DFT results

ordered InSe₀.₅S₀.₅ (Pmn2₁) by DFT (PBE) => a 4.081 angstrom, b 4.921 angstrom, c-axis lattice parameter 10.87 angstrom, density 5.183 g/cc, average nearest-neighbor distance ⟨dNN⟩ 2.585 angstrom, shortest interatomic contact 2.542 angstrom
aluminum chloride (C2/m), two-dimensional crystal, 2-layer by PBE+D3(BJ) => hole effective mass (harmonic mean over directions) 1.870 m0
ordered GaTe₀.₅Se₀.₅ (R3̄m), (112̄0) surface, film thickness 4.0 Å by PBE+D3(BJ) (remark: doubtful) => density of electronic states g(E) within roughly 0.2 eV on either side of the Fermi level 0.394 states/eV per atom
boron nitride (Fmm2), two-dimensional crystal, 5-layer by HSE06@PBE => CBM depth below vacuum 1.02 eV [measured: BN (cubic, F-43m): electron affinity = -0.3 eV]
Fe2CoAu (Pmmm) by MACE-MPA-0 (machine-learned potential) (remark: doubtful: it relaxed to a cell whose proportions differ from the given one's by over 8%; without LO-TO splitting) => highest Γ-point phonon frequency 194 cm⁻¹
Mg2SSe (R-3m), (11-20) surface, 9.4 Å film by DFT (PBEsol) => average nearest-neighbor distance ⟨dNN⟩ 2.556 angstrom, geometric slab thickness excluding atomic radii 7.877 angstrom, shortest interatomic contact 2.450 angstrom
ordered ZnS₀.₆Se₀.₄ (R3m), (112̄0) surface, film thickness 5.9 Å by DFT (PBE) => average nearest-neighbor distance ⟨dNN⟩ 2.335 angstrom, geometric slab thickness excluding atomic radii 4.426 angstrom, shortest interatomic contact 2.267 angstrom
InH₂F (P4/mmm), point defect S_F, 1 of 8 replaced by r2SCAN meta-GGA => density of electronic states g(E) within roughly 0.4 eV on either side of the Fermi level 0.107 states/eV per atom
HgGeSe2 (Pmn21), (100) surface, 3.9 Å film by HSE06 hybrid DFT => theoretical lowest direct band-gap energy E_dir 0.996 eV
SnGe₄SiN₈ (C2/m), neutral point defect Si_Ge (6-fold site), simulation box of 28 atoms by r2SCAN meta-GGA => average outward displacement of the defect's nearest neighbors -0.062 angstrom, largest host-atom relaxation distance 0.072 angstrom
RuCuAl4 (I422), (100) surface, 12.0 Å film by DFT (PBE) => density of electronic states g(E) within roughly 0.2 eV on either side of the Fermi level 0.515 states/eV per atom
B3 aluminum arsenide by PET-MAD-S 1.6 (machine-learned potential) => shear modulus (VRH average) 40.07 GPa, polycrystalline Young's modulus (Hill) 100.5 GPa, elastic modulus C11 104.0 GPa, elastic modulus C12 50.28 GPa, elastic modulus C44 52.39 GPa, Hill-averaged Poisson ratio 0.254 [measured: shear modulus = 44 GPa, Young's modulus = 116 GPa, C11 = 120.5 GPa (cubic, 298 K), C12 = 57 GPa (zincblende, 298 K), C44 = 57.2 GPa (zinc blende, 300 K), Poisson's ratio = 0.27]
Cu2ClBr (P213), neutral Cu vacancy (next to 1 Br, 3 Cl and 1 Cu), 32-atom cell, from the pure elements by MACE-MPA-0 (machine-learned potential) => formation energy -0.91 eV
SnSi₂Ge₃ (Cm), neutral point defect Sn_Ge (next to 2 Si and 2 Sn), simulation box of 30 atoms by DFT (PBE) => theoretical width of the largest electronic gap close to EF 0.205 eV, theoretical energy gap between occupied and unoccupied states 0.205 eV
Hf3S5Se (Cm), sheet, 1 layer by rVV10 (remark: doubtful) => conduction-band effective mass 0.40 m0
Na₂MnCl₄ (Pbam), (010) surface, film thickness 11.7 Å by revPBE => theoretical band gap Eg 2.19 eV
O3-sodium cobalt oxide (R3̄m), neutral point defect V_O, simulation box of 28 atoms by DFT (PBEsol) => theoretical width of the largest electronic gap close to EF 0.746 eV, theoretical energy gap between occupied and unoccupied states 0.746 eV
C40 NbSi2 (P6222), V substituting for Nb, 16.7% V by rSCAN => density of electronic states g(E) within roughly 0.4 eV on either side of the Fermi level 0.324 states/eV per atom
PbSnO₂ (P4/nmm), two-dimensional crystal, 1 layer thick by PBE+D3(BJ) => cleavage energy Ecl 0.46 J m⁻²
1T'-molybdenum ditelluride by PBE+D3(BJ) => average spacing between neighboring layers 6.575 angstrom
B20 nickel monosilicide, (001) surface, film thickness 4.5 Å by DFT (PBE) => density of electronic states g(E) within roughly 0.2 eV on either side of the Fermi level 0.348 states/eV per atom
RhCo₂Ni₂ (Immm) by DFT (PBEsol) => density of electronic states g(E) within roughly 0.4 eV on either side of the Fermi level 1.290 states/eV per atom, spin polarization near EF -42.26 %, maximum local spin moment 1.705 μ_B, mixing enthalpy with respect to Immm RhCo₄ and Immm RhNi₄ -5.939 meV/atom
Ge3C (P3m1) by DFT (PBEsol) => density of electronic states g(E) within roughly 0.4 eV on either side of the Fermi level 0.152 states/eV per atom
HfPtSe₂Te₂, neutral point defect V_Pt in a sheet, simulation box of 36 atoms by DFT (PBEsol) => thickness between the outermost atoms 4.191 angstrom, average outward displacement of the defect's nearest neighbors 0.080 angstrom, largest host-atom relaxation distance 0.779 angstrom